Relaxed structures from a DFT study of the P vacancy at the P core of the Lomer edge dislocation in InP (F-43m)

They can include metastable forms and reference structures, such as a clean host or a free molecule. Learned potentials proposed many of the starting structures, and made any amorphous part.

The defect in the dipole's cell (In280P279, charge +1), relaxed in r2SCAN:
559
Lattice="20.6708 -20.9767 -2.0937 20.6722 20.9767 2.0832 0 0 16.707" pbc="T T T"
In 20.704 -18.75 -0.006
P 22.864 -17.254 -0.007
P 18.726 -17.203 -0.006
In 21.262 -12.77 -0.006
In 25.399 -12.8 -0.007
In 17.203 -12.642 -0.005
In 13.125 -12.446 -0.005
P 23.349 -11.262 -0.007
P 27.559 -11.348 -0.008
P 19.281 -11.202 -0.005
P 11.014 -11.096 -0.003
P 15.225 -11.097 -0.005
In 8.95 -6.92 -0.002
In 13.09 -6.92 -0.005
In 17.187 -6.836 -0.005
In 21.202 -6.744 -0.006
In 25.36 -6.739 -0.007
In 29.586 -6.655 -0.008
In 33.804 -6.655 -0.009
P 11.018 -5.537 -0.003
P 6.931 -5.435 -0.001
P 15.108 -5.439 -0.004
P 19.126 -5.234 -0.006
P 23.24 -5.23 -0.006
P 27.42 -5.179 -0.007
P 35.974 -5.175 -0.008
P 31.699 -5.063 -0.008
In 9.654 -1.234 -0.009
In 12.394 -1.237 -0.008
In 16.321 -0.857 -0.006
In 5.74 -0.831 0.005
In 20.478 -0.777 -0.006
In 1.575 -0.746 0.006
In 24.691 -0.743 -0.007
In 28.973 -0.651 -0.009
In 38.705 -0.725 -0.008
In 34.42 -0.645 -0.012
P 20.232 -20.199 2.083
In 23.126 -15.776 2.081
In 19 -15.734 2.082
P 25.285 -14.31 2.081
P 21.111 -14.247 2.082
P 17.112 -14.077 2.083
In 19.295 -9.755 2.083
In 23.365 -9.76 2.082
In 27.551 -9.798 2.081
In 11.019 -9.693 2.085
In 15.214 -9.693 2.084
P 8.916 -8.326 2.085
P 13.117 -8.325 2.084
P 17.269 -8.257 2.084
P 25.455 -8.258 2.081
P 21.315 -8.222 2.083
P 29.626 -8.208 2.08
In 11.021 -4.13 2.085
In 7.067 -4.015 2.086
In 14.979 -4.023 2.084
In 18.898 -3.772 2.083
In 23.019 -3.745 2.082
In 27.266 -3.666 2.081
In 36.123 -3.657 2.079
In 31.694 -3.511 2.08
P 9.072 -2.576 2.085
P 12.972 -2.581 2.086
P 5.263 -2.272 2.087
P 16.789 -2.287 2.083
P 20.883 -2.229 2.083
P 25.051 -2.213 2.082
P 38.342 -2.202 2.079
P 29.369 -2.118 2.081
P 34.024 -2.112 2.08
In 8.518 2.013 2.085
In 13.545 2 2.083
In 4.219 2.193 2.087
In 17.834 2.167 2.084
In 22.015 2.2 2.082
In 26.11 2.243 2.082
In 37.282 2.258 2.078
In 29.911 2.766 2.076
In 33.463 2.764 2.079
P 11.029 3.21 2.084
P 6.468 3.613 2.086
P 15.59 3.606 2.081
P 19.856 3.702 2.085
P 23.991 3.754 2.084
P 27.801 4.08 2.071
P 35.572 4.075 2.078
P 31.688 4.479 2.073
In 8.948 8.011 2.086
In 13.103 8.005 2.085
In 17.321 8.161 2.082
In 21.454 8.184 2.083
In 25.504 8.318 2.078
In 29.578 8.529 2.08
P 11.029 9.605 2.085
P 15.168 9.624 2.086
P 19.373 9.706 2.084
P 23.427 9.765 2.082
P 27.473 9.875 2.082
In 25.531 14.143 2.083
In 17.356 14.24 2.086
In 21.52 14.25 2.117
P 19.48 15.755 2.083
P 23.595 15.754 2.087
In 20.704 -18.745 4.168
P 22.864 -17.252 4.17
P 18.726 -17.2 4.171
In 21.262 -12.77 4.171
In 25.399 -12.801 4.17
In 17.203 -12.642 4.173
In 13.125 -12.446 4.173
P 23.349 -11.262 4.17
P 27.559 -11.348 4.169
P 19.281 -11.202 4.172
P 11.014 -11.096 4.173
P 15.225 -11.097 4.172
In 8.95 -6.921 4.173
In 13.09 -6.92 4.173
In 17.187 -6.836 4.172
In 21.202 -6.744 4.171
In 25.36 -6.739 4.17
In 29.586 -6.655 4.169
In 33.804 -6.655 4.168
P 11.018 -5.538 4.173
P 6.931 -5.435 4.173
P 15.109 -5.439 4.173
P 19.126 -5.234 4.171
P 23.24 -5.23 4.171
P 27.421 -5.179 4.169
P 35.974 -5.175 4.166
P 31.699 -5.062 4.168
In 9.654 -1.234 4.179
In 12.394 -1.234 4.178
In 16.32 -0.858 4.173
In 5.74 -0.831 4.168
In 20.479 -0.777 4.172
In 1.574 -0.745 4.17
In 24.692 -0.742 4.171
In 38.704 -0.724 4.165
In 28.975 -0.649 4.17
In 34.417 -0.642 4.17
P 7.948 0.621 4.175
P 14.109 0.611 4.174
P 3.762 0.744 4.176
P 18.291 0.724 4.172
P 22.488 0.757 4.171
P 26.707 0.823 4.171
P 36.688 0.833 4.169
P 30.571 1.385 4.169
P 32.805 1.383 4.17
In 11.026 4.804 4.174
In 6.659 5.108 4.173
In 15.393 5.094 4.172
In 19.592 5.177 4.171
In 23.715 5.22 4.17
In 27.693 5.501 4.169
In 35.686 5.51 4.168
In 31.688 5.829 4.165
P 8.926 6.445 4.174
P 13.13 6.44 4.173
P 17.439 6.657 4.172
P 21.605 6.713 4.171
P 25.593 6.89 4.17
P 29.581 7.136 4.168
P 33.793 7.138 4.167
In 11.024 11.166 4.174
In 15.165 11.174 4.173
In 19.341 11.204 4.172
In 23.431 11.209 4.17
In 27.497 11.278 4.169
P 17.265 12.72 4.172
P 21.402 12.739 4.171
P 25.441 12.722 4.169
P 13.098 12.768 4.173
In 23.826 17.23 4.171
In 19.704 17.252 4.172
P 21.838 18.766 4.171
In 21.52 14.249 6.226
P 20.232 -20.193 6.258
In 23.126 -15.775 6.259
In 18.998 -15.732 6.26
P 25.285 -14.308 6.259
P 21.11 -14.245 6.26
P 17.109 -14.075 6.262
In 19.294 -9.755 6.26
In 23.365 -9.759 6.258
In 27.553 -9.798 6.257
In 11.012 -9.692 6.26
In 15.211 -9.693 6.26
P 8.911 -8.324 6.262
P 13.112 -8.325 6.261
P 17.267 -8.257 6.261
P 25.456 -8.258 6.258
P 21.314 -8.223 6.259
P 29.63 -8.209 6.257
In 11.016 -4.137 6.266
In 7.062 -4.034 6.27
In 14.979 -4.026 6.264
In 18.897 -3.773 6.26
In 23.02 -3.746 6.259
In 27.27 -3.667 6.259
In 36.13 -3.672 6.26
In 31.7 -3.515 6.259
P 9.065 -2.587 6.268
P 12.968 -2.59 6.266
P 5.281 -2.266 6.261
P 16.787 -2.289 6.262
P 20.883 -2.231 6.26
P 25.053 -2.214 6.259
P 38.341 -2.2 6.262
P 29.374 -2.12 6.258
P 34.034 -2.119 6.26
In 8.514 2.014 6.263
In 13.545 2.003 6.263
In 4.22 2.196 6.261
In 17.834 2.168 6.259
In 22.015 2.201 6.26
In 26.11 2.243 6.259
In 37.282 2.261 6.256
In 29.911 2.767 6.262
In 33.463 2.767 6.26
P 11.028 3.21 6.263
P 6.468 3.616 6.263
P 15.591 3.607 6.264
P 19.856 3.703 6.258
P 23.991 3.754 6.257
P 27.801 4.08 6.268
P 35.571 4.077 6.259
P 31.686 4.481 6.258
In 8.948 8.011 6.262
In 13.103 8.005 6.261
In 17.321 8.161 6.261
In 21.454 8.184 6.258
In 25.504 8.318 6.261
In 29.578 8.529 6.257
P 11.029 9.605 6.262
P 15.167 9.624 6.26
P 19.373 9.706 6.26
P 23.427 9.765 6.258
P 27.473 9.875 6.256
In 25.531 14.143 6.256
In 17.356 14.24 6.259
P 19.48 15.754 6.261
P 23.595 15.754 6.254
In 20.706 -18.746 8.348
P 22.864 -17.251 8.348
P 18.727 -17.201 8.348
In 21.261 -12.768 8.348
In 25.402 -12.799 8.348
P 23.35 -11.262 8.347
P 27.565 -11.347 8.346
P 19.278 -11.201 8.349
P 15.217 -11.095 8.35
In 21.202 -6.745 8.348
In 25.365 -6.739 8.347
In 29.597 -6.657 8.347
In 33.825 -6.662 8.349
P 19.123 -5.236 8.349
P 23.242 -5.232 8.348
P 27.428 -5.182 8.346
P 31.714 -5.069 8.347
In 16.322 -0.856 8.349
In 20.479 -0.777 8.348
In 1.58 -0.73 8.339
In 24.692 -0.743 8.347
In 28.974 -0.651 8.347
In 38.708 -0.719 8.347
In 34.422 -0.643 8.346
P 14.11 0.61 8.35
P 18.293 0.727 8.349
P 22.489 0.757 8.347
P 26.705 0.822 8.348
P 36.69 0.834 8.345
P 30.575 1.378 8.347
P 32.809 1.38 8.347
In 19.591 5.173 8.347
In 23.72 5.216 8.345
In 35.68 5.517 8.347
In 31.677 5.838 8.347
P 21.608 6.699 8.333
P 33.785 7.143 8.348
In 11.028 11.167 8.35
In 15.168 11.171 8.347
In 27.489 11.282 8.34
P 17.268 12.717 8.345
P 21.404 12.716 8.309
P 25.432 12.724 8.345
In 19.704 17.267 8.329
In 23.844 17.258 8.308
P 21.842 18.771 8.346
In 17.198 -12.639 8.351
In 13.112 -12.437 8.353
P 10.996 -11.089 8.352
In 8.935 -6.932 8.361
In 13.081 -6.924 8.353
In 17.184 -6.838 8.35
P 6.908 -5.454 8.361
P 11.004 -5.548 8.355
P 15.102 -5.445 8.352
P 36.003 -5.192 8.351
In 9.656 -1.229 8.35
In 12.395 -1.233 8.351
In 5.739 -0.83 8.352
P 7.947 0.621 8.352
P 3.766 0.749 8.351
In 11.029 4.807 8.352
In 6.66 5.11 8.352
In 15.4 5.102 8.352
In 27.676 5.522 8.357
P 8.929 6.447 8.352
P 13.135 6.445 8.353
P 17.448 6.665 8.356
P 25.572 6.915 8.369
P 29.57 7.148 8.353
In 19.325 11.182 8.361
In 23.443 11.182 8.361
P 13.103 12.768 8.35
In 21.56 14.453 10.104
P 20.232 -20.193 10.438
In 23.126 -15.774 10.437
In 18.999 -15.732 10.437
P 25.286 -14.308 10.435
P 21.11 -14.246 10.436
P 17.11 -14.076 10.438
In 19.286 -9.753 10.437
In 23.369 -9.758 10.435
In 27.571 -9.797 10.434
In 10.947 -9.683 10.439
In 15.186 -9.69 10.437
P 8.803 -8.349 10.439
P 13.072 -8.335 10.438
P 17.253 -8.261 10.437
P 25.466 -8.261 10.435
P 21.312 -8.224 10.436
P 29.66 -8.213 10.434
In 11.017 -4.133 10.438
In 7.068 -4.027 10.439
In 14.979 -4.025 10.438
In 18.898 -3.772 10.436
In 23.02 -3.746 10.435
In 27.271 -3.668 10.434
In 36.134 -3.668 10.432
In 31.702 -3.516 10.433
P 9.068 -2.579 10.438
P 12.969 -2.587 10.439
P 5.274 -2.271 10.44
P 16.788 -2.289 10.437
P 20.884 -2.231 10.436
P 25.053 -2.215 10.435
P 38.351 -2.204 10.432
P 29.375 -2.121 10.434
P 34.036 -2.119 10.433
In 8.515 2.014 10.44
In 13.545 2.001 10.438
In 4.22 2.197 10.441
In 17.836 2.17 10.437
In 22.015 2.201 10.435
In 26.105 2.243 10.436
In 37.283 2.263 10.432
In 29.912 2.763 10.434
In 33.464 2.766 10.435
P 11.028 3.21 10.439
P 6.468 3.616 10.44
P 15.591 3.605 10.437
P 19.859 3.705 10.437
P 23.987 3.757 10.438
P 27.802 4.074 10.436
P 35.571 4.078 10.434
P 31.686 4.478 10.432
In 8.955 8.014 10.441
In 13.116 8.01 10.442
In 21.461 8.177 10.405
In 29.554 8.545 10.442
P 11.041 9.607 10.439
P 15.189 9.629 10.438
P 27.444 9.892 10.436
P 23.652 15.792 10.43
In 17.34 8.174 10.451
In 25.459 8.361 10.462
P 19.4 9.712 10.455
P 23.377 9.819 10.49
In 25.524 14.095 10.464
In 17.369 14.194 10.457
P 19.471 15.761 10.459
In 20.704 -18.745 12.528
P 22.865 -17.253 12.524
P 18.726 -17.2 12.525
In 21.261 -12.768 12.524
In 25.402 -12.799 12.523
In 17.198 -12.639 12.525
In 13.112 -12.438 12.523
P 23.35 -11.262 12.524
P 27.565 -11.347 12.523
P 19.278 -11.201 12.525
P 10.997 -11.09 12.525
P 15.217 -11.095 12.525
In 8.935 -6.932 12.516
In 13.081 -6.923 12.522
In 17.184 -6.838 12.524
In 21.202 -6.745 12.524
In 25.365 -6.74 12.522
In 29.597 -6.657 12.521
In 33.825 -6.662 12.516
P 6.908 -5.454 12.517
P 11.004 -5.548 12.522
P 15.102 -5.445 12.524
P 19.124 -5.236 12.524
P 23.242 -5.232 12.523
P 27.428 -5.182 12.522
P 36.003 -5.193 12.513
P 31.714 -5.069 12.52
In 9.656 -1.23 12.527
In 12.395 -1.233 12.526
In 16.321 -0.856 12.525
In 5.739 -0.83 12.529
In 20.479 -0.777 12.524
In 1.579 -0.73 12.544
In 24.691 -0.744 12.523
In 28.974 -0.652 12.522
In 38.708 -0.719 12.517
In 34.422 -0.643 12.52
P 7.947 0.621 12.528
P 14.11 0.61 12.526
P 3.766 0.749 12.531
P 18.293 0.726 12.524
P 22.488 0.757 12.524
P 26.705 0.821 12.523
P 36.69 0.834 12.519
P 30.575 1.378 12.522
P 32.808 1.379 12.522
In 11.029 4.806 12.527
In 6.66 5.11 12.529
In 15.398 5.095 12.526
In 19.605 5.182 12.525
In 23.701 5.224 12.524
In 27.682 5.51 12.523
In 35.682 5.515 12.522
In 31.679 5.835 12.519
P 8.929 6.446 12.528
P 13.136 6.442 12.527
P 17.447 6.654 12.526
P 21.605 6.728 12.524
P 25.578 6.896 12.523
P 29.571 7.142 12.522
P 33.786 7.141 12.521
In 11.076 11.169 12.527
In 15.297 11.172 12.526
In 19.757 11.247 12.526
In 27.32 11.293 12.523
In 22.892 11.359 12.523
P 17.497 12.661 12.526
P 25.164 12.669 12.523
P 13.184 12.754 12.527
In 19.737 17.287 12.524
In 23.82 17.273 12.524
P 21.843 18.802 12.524
P 20.232 -20.2 14.613
In 23.126 -15.775 14.613
In 18.998 -15.732 14.614
P 25.285 -14.309 14.611
P 21.11 -14.246 14.612
P 17.109 -14.076 14.614
In 19.294 -9.754 14.614
In 23.365 -9.759 14.612
In 27.553 -9.798 14.611
In 11.012 -9.691 14.617
In 15.211 -9.692 14.614
P 8.911 -8.323 14.615
P 13.112 -8.325 14.614
P 17.267 -8.257 14.614
P 25.456 -8.258 14.611
P 21.314 -8.222 14.613
P 29.63 -8.209 14.611
In 11.016 -4.138 14.61
In 7.063 -4.034 14.608
In 14.979 -4.026 14.612
In 18.898 -3.773 14.612
In 23.02 -3.746 14.611
In 27.269 -3.668 14.61
In 36.13 -3.673 14.605
In 31.7 -3.516 14.608
P 9.065 -2.587 14.609
P 12.968 -2.59 14.611
P 5.28 -2.267 14.62
P 16.787 -2.289 14.613
P 20.883 -2.231 14.612
P 25.052 -2.215 14.611
P 38.341 -2.201 14.602
P 29.373 -2.121 14.61
P 34.034 -2.121 14.605
In 8.515 2.014 14.617
In 13.545 2.001 14.615
In 4.221 2.196 14.622
In 17.836 2.17 14.612
In 22.015 2.2 14.613
In 26.105 2.243 14.61
In 37.283 2.261 14.608
In 29.912 2.762 14.61
In 33.464 2.765 14.61
P 11.028 3.209 14.615
P 6.468 3.616 14.617
P 15.591 3.604 14.614
P 19.859 3.705 14.612
P 23.987 3.756 14.61
P 27.802 4.074 14.61
P 35.572 4.076 14.609
P 31.686 4.477 14.606
In 8.955 8.014 14.615
In 13.116 8.01 14.611
In 17.34 8.173 14.6
In 21.462 8.177 14.644
In 25.459 8.361 14.584
In 29.554 8.545 14.602
P 11.041 9.607 14.615
P 15.189 9.629 14.614
P 19.4 9.711 14.596
P 23.378 9.819 14.556
P 27.445 9.892 14.609
In 25.524 14.095 14.582
In 17.369 14.194 14.595
P 19.47 15.762 14.59
P 23.65 15.791 14.618
In 21.558 14.454 14.946
P 7.948 0.62 16.705
P 14.108 0.608 16.701
P 3.762 0.743 16.706
P 18.292 0.726 16.701
P 22.488 0.756 16.701
P 26.705 0.822 16.699
P 36.689 0.831 16.694
P 30.575 1.378 16.698
P 32.808 1.379 16.697
In 11.029 4.806 16.702
In 6.661 5.109 16.706
In 15.4 5.101 16.699
In 19.591 5.172 16.703
In 23.72 5.215 16.703
In 27.676 5.522 16.689
In 35.68 5.514 16.697
In 31.677 5.837 16.691
P 8.929 6.447 16.703
P 13.136 6.444 16.701
P 17.448 6.665 16.695
P 21.608 6.698 16.715
P 25.572 6.914 16.677
P 29.57 7.148 16.69
P 33.785 7.142 16.694
In 11.028 11.167 16.705
In 15.168 11.171 16.706
In 19.325 11.182 16.689
In 23.444 11.182 16.685
In 27.49 11.283 16.705
P 17.268 12.717 16.707
P 21.404 12.716 16.74
P 25.432 12.724 16.701
P 13.103 12.768 16.703
In 19.704 17.267 16.721
In 23.844 17.257 16.74
P 21.841 18.77 16.702
